{"compound": "amorphous indium gallium zinc oxide with an atomic ratio of In:Ga:Zn = 1:2:1", "system": "O atom (bonded to 1 In and 2 Ga; 3.64 Å from the defect) (the lower in shift of 2 such) at interstitial H (charge -1; as a hydroxyl; nearest metals Ga at 2.5 Å, Ga at 2.6 Å, Zn at 2.6 Å, In at 2.8 Å and Ga at 2.8 Å)", "method": "r²SCAN", "remark": "not checked against measurements; a learned potential made the glass; it may ionize in a larger cell; metals trap two of the electrons, and in HSE06 such forms are almost never as stable as charge +1; without the cell's charged background, about 0.2 eV higher per unit of positive charge; with the core hole its sign may differ", "O 1s XPS binding energy shift (initial-state approximation) referenced to the mean of all O sites in the defect-free film [eV]": 0.03, "initial-state chemical shift of the O 1s XPS binding energy from the same atom's defect-free value [eV]": -0.26}
{"compound": "InGaZnO₄ in a low-density amorphous state at 4.75 g/cm³", "system": "O atom (of a hydroxyl; neighbours Ga at 1.89 Å (which has 4 O), In at 2.17 Å (5 O); H at 0.977 Å; 0.98 Å from the defect) at interstitial H (charge +1; as a hydroxyl; nearest metals Ga at 2.5 Å, Ga at 2.7 Å, In at 2.8 Å, Ga at 3.3 Å and Ga at 3.9 Å)", "method": "r²SCAN", "remark": "not checked against measurements; a learned potential made the glass; includes a lasting rearrangement of the glass; without the cell's charged background, about 0.2 eV higher per unit of positive charge; with the core hole its sign may differ", "O 1s XPS binding energy shift (initial-state approximation) referenced to the mean of all O sites in the defect-free film [eV]": 0.54, "initial-state chemical shift of the O 1s XPS binding energy from the same atom's defect-free value [eV]": -0.11}
{"compound": "amorphous indium gallium zinc oxide with an atomic ratio of In:Ga:Zn = 3:2:1", "system": "O atom (bonded to 3 In; 3.72 Å from the defect) at an O vacancy holding two H (charge 0; as two H on metals; the missing O was bonded to 2 In and 1 Zn; nearest metals In at 2.0 Å, Zn at 2.3 Å, In at 2.4 Å, Ga at 2.8 Å and Ga at 3.4 Å)", "method": "r²SCAN", "remark": "not checked against measurements; a learned potential made the glass; with the core hole its sign may differ", "O 1s XPS binding energy shift (initial-state approximation) referenced to the mean of all O sites in the defect-free film [eV]": -0.28, "initial-state chemical shift of the O 1s XPS binding energy from the same atom's defect-free value [eV]": 0.32}
{"compound": "amorphous GaZnO_x (Ga/Zn = 1/1)", "system": "O atom (bonded to 3 Zn; 3.20 Å from the defect) at an O vacancy (charge 0; the missing O was bonded to 1 Ga and 3 Zn; nearest metals Zn at 1.5 Å, Ga at 1.7 Å, Zn at 1.8 Å, Zn at 2.5 Å and Ga at 3.3 Å)", "method": "r²SCAN", "remark": "not checked against measurements; a learned potential made the glass; with the core hole its sign may differ", "O 1s XPS binding energy shift (initial-state approximation) referenced to the mean of all O sites in the defect-free film [eV]": -0.56, "initial-state chemical shift of the O 1s XPS binding energy from the same atom's defect-free value [eV]": -0.15}
{"compound": "amorphous indium gallium zinc oxide with an atomic ratio of In:Ga:Zn = 1:1:4", "system": "O atom (bonded to 1 In, 1 Ga and 2 Zn; 3.66 Å from the defect) at interstitial H (charge -1; as a hydroxyl; nearest metals Ga at 2.5 Å, Zn at 2.7 Å, In at 2.8 Å, Ga at 3.4 Å and Zn at 3.6 Å)", "method": "r²SCAN", "remark": "not checked against measurements; a learned potential made the glass; metals trap two of the electrons, and in HSE06 such forms are almost never as stable as charge +1; includes a lasting rearrangement of the glass; without the cell's charged background, about 0.2 eV higher per unit of positive charge; with the core hole its sign may differ", "O 1s XPS binding energy shift (initial-state approximation) referenced to the mean of all O sites in the defect-free film [eV]": 0.03, "initial-state chemical shift of the O 1s XPS binding energy from the same atom's defect-free value [eV]": -0.71}
{"compound": "amorphous In-Ga-Zn oxide (In:Ga:Zn = 1:4:1)", "system": "O atom (bonded to 3 Ga; 2.49 Å from the defect) at an O vacancy holding two H (charge +2; as one H on metal and a hydroxyl; the missing O was bonded to 1 In and 2 Ga; nearest metals Ga at 1.6 Å, Ga at 2.0 Å, In at 2.6 Å, Ga at 3.2 Å and Ga at 3.3 Å)", "method": "r²SCAN", "remark": "not checked against measurements; a learned potential made the glass; without the cell's charged background, about 0.2 eV higher per unit of positive charge; with the core hole its sign may differ", "O 1s XPS binding energy shift (initial-state approximation) referenced to the mean of all O sites in the defect-free film [eV]": 0.54, "initial-state chemical shift of the O 1s XPS binding energy from the same atom's defect-free value [eV]": 0.00}
{"compound": "amorphous indium gallium zinc oxide with an atomic ratio of In:Ga:Zn = 2:1:2", "system": "O atom (bonded to 2 In and 1 Ga; 3.56 Å from the defect) at an O vacancy (charge +2; the missing O was bonded to 2 In, 1 Ga and 1 Zn; nearest metals Ga at 2.1 Å, Zn at 2.4 Å, In at 2.4 Å, In at 2.6 Å and Ga at 3.2 Å)", "method": "r²SCAN", "remark": "not checked against measurements; a learned potential made the glass; without the cell's charged background, about 0.2 eV higher per unit of positive charge; with the core hole its sign may differ", "O 1s XPS binding energy shift (initial-state approximation) referenced to the mean of all O sites in the defect-free film [eV]": 0.47, "initial-state chemical shift of the O 1s XPS binding energy from the same atom's defect-free value [eV]": -0.03}
{"compound": "amorphous indium gallium zinc oxide with an atomic ratio of In:Ga:Zn = 1:1:2", "system": "O atom (bonded to 1 In and 2 Zn; 2.67 Å from the defect) at an O vacancy holding two H (charge +2; as one H on metal and a hydroxyl; the missing O was bonded to 2 In and 2 Zn; nearest metals In at 2.0 Å, Zn at 2.5 Å, In at 2.8 Å, Zn at 3.1 Å and Zn at 3.5 Å)", "method": "r²SCAN", "remark": "not checked against measurements; a learned potential made the glass; without the cell's charged background, about 0.2 eV higher per unit of positive charge; with the core hole its sign may differ", "O 1s XPS binding energy shift (initial-state approximation) referenced to the mean of all O sites in the defect-free film [eV]": -0.16, "initial-state chemical shift of the O 1s XPS binding energy from the same atom's defect-free value [eV]": 0.05}
{"compound": "amorphous In-Ga-Zn oxide (In:Ga:Zn = 2:3:1)", "system": "O atom (bonded to 2 In and 1 Ga; 2.55 Å from the defect) at an O vacancy holding one H (charge -1; as H on metal; the missing O was bonded to 1 In and 2 Ga; nearest metals Ga at 2.0 Å, In at 2.1 Å, Ga at 2.2 Å, Ga at 2.6 Å and Ga at 3.4 Å)", "method": "r²SCAN", "remark": "not checked against measurements; a learned potential made the glass; it may ionize in a larger cell; metals trap two of the electrons, and in HSE06 such forms are almost never as stable as charge +1; without the cell's charged background, about 0.2 eV higher per unit of positive charge; with the core hole its sign may differ", "O 1s XPS binding energy shift (initial-state approximation) referenced to the mean of all O sites in the defect-free film [eV]": -0.57, "initial-state chemical shift of the O 1s XPS binding energy from the same atom's defect-free value [eV]": 0.10}
{"compound": "amorphous indium gallium zinc oxide with an atomic ratio of In:Ga:Zn = 1:3:2", "system": "O atom (bonded to 2 Ga and 1 Zn; 3.44 Å from the defect) at interstitial H (charge +1; as a hydroxyl; nearest metals Zn at 2.5 Å, In at 2.7 Å, Zn at 2.8 Å, Ga at 3.0 Å and Zn at 3.0 Å)", "method": "r²SCAN", "remark": "not checked against measurements; a learned potential made the glass; without the cell's charged background, about 0.2 eV higher per unit of positive charge; with the core hole its sign may differ", "O 1s XPS binding energy shift (initial-state approximation) referenced to the mean of all O sites in the defect-free film [eV]": 0.15, "initial-state chemical shift of the O 1s XPS binding energy from the same atom's defect-free value [eV]": -0.01}
{"compound": "amorphous InZnO_x (In/Zn = 1/3)", "system": "O atom (bonded to 1 In and 3 Zn; 4.00 Å from the defect) at an O vacancy (charge 0; the missing O was bonded to 1 In and 3 Zn; nearest metals Zn at 1.7 Å, Zn at 1.9 Å, In at 2.2 Å, Zn at 2.4 Å and Zn at 3.1 Å)", "method": "r²SCAN", "remark": "not checked against measurements; a learned potential made the glass; it may ionize in a larger cell; with the core hole its sign may differ", "O 1s XPS binding energy shift (initial-state approximation) referenced to the mean of all O sites in the defect-free film [eV]": 0.19, "initial-state chemical shift of the O 1s XPS binding energy from the same atom's defect-free value [eV]": 0.01}
{"compound": "amorphous indium gallium zinc oxide with an atomic ratio of In:Ga:Zn = 3:1:1", "system": "O atom (bonded to 3 In and 1 Ga; 3.89 Å from the defect) at an O vacancy holding two H (charge 0; as two H on metals; the missing O was bonded to 2 In and 2 Zn; nearest metals Zn at 1.9 Å, In at 2.2 Å, Zn at 2.5 Å, In at 2.5 Å and Zn at 3.0 Å)", "method": "r²SCAN", "remark": "not checked against measurements; a learned potential made the glass; with the core hole its sign may differ", "O 1s XPS binding energy shift (initial-state approximation) referenced to the mean of all O sites in the defect-free film [eV]": 0.49, "initial-state chemical shift of the O 1s XPS binding energy from the same atom's defect-free value [eV]": 0.08}
{"compound": "a-Ga₂O₃", "system": "O atom (bonded to 3 Ga; 2.92 Å from the defect) at interstitial H (charge -1; as a hydroxyl; nearest metals Ga at 2.5 Å, Ga at 2.5 Å, Ga at 2.6 Å, Ga at 2.7 Å and Ga at 2.7 Å)", "method": "r²SCAN", "remark": "not checked against measurements; a learned potential made the glass; metals trap two of the electrons, and in HSE06 such forms are almost never as stable as charge +1; includes a lasting rearrangement of the glass; without the cell's charged background, about 0.2 eV higher per unit of positive charge; with the core hole its sign may differ", "O 1s XPS binding energy shift (initial-state approximation) referenced to the mean of all O sites in the defect-free film [eV]": 0.27, "initial-state chemical shift of the O 1s XPS binding energy from the same atom's defect-free value [eV]": 0.14}
{"compound": "amorphous In-Ga-Zn oxide (In:Ga:Zn = 5:1:3)", "system": "O atom (neighbours Ga at 1.84 Å (which has 4 O), In at 2.18 Å (6 O), In at 2.20 Å (6 O), Zn at 2.21 Å (4 O)), defect-free, quenched sample 1", "method": "r²SCAN", "remark": "not checked against measurements; a learned potential made the glass", "O 1s XPS binding energy shift (initial-state approximation) referenced to the mean of all O sites in the defect-free film [eV]": 0.45}
{"compound": "amorphous indium gallium zinc oxide with an atomic ratio of In:Ga:Zn = 2:1:1", "system": "O atom (bonded to 2 In and 2 Zn; 3.83 Å from the defect) at interstitial H (charge -1; as H on metal; nearest metals Zn at 1.6 Å, In at 2.0 Å, In at 2.4 Å, Zn at 2.8 Å and Ga at 3.7 Å)", "method": "r²SCAN", "remark": "not checked against measurements; a learned potential made the glass; usually not the lowest form at this charge; includes a lasting rearrangement of the glass; without the cell's charged background, about 0.2 eV higher per unit of positive charge; with the core hole its sign may differ", "O 1s XPS binding energy shift (initial-state approximation) referenced to the mean of all O sites in the defect-free film [eV]": -0.28, "initial-state chemical shift of the O 1s XPS binding energy from the same atom's defect-free value [eV]": -0.01}
{"compound": "amorphous indium gallium zinc oxide with an atomic ratio of In:Ga:Zn = 2:2:1", "system": "O atom (bonded to 2 Ga and 1 Zn; 3.47 Å from the defect) at interstitial H (charge +1; as a hydroxyl; nearest metals Ga at 2.3 Å, Zn at 2.6 Å, Ga at 2.9 Å, In at 3.1 Å and Ga at 3.2 Å)", "method": "r²SCAN", "remark": "not checked against measurements; a learned potential made the glass; includes a lasting rearrangement of the glass; without the cell's charged background, about 0.2 eV higher per unit of positive charge; with the core hole its sign may differ", "O 1s XPS binding energy shift (initial-state approximation) referenced to the mean of all O sites in the defect-free film [eV]": 0.34, "initial-state chemical shift of the O 1s XPS binding energy from the same atom's defect-free value [eV]": 0.04}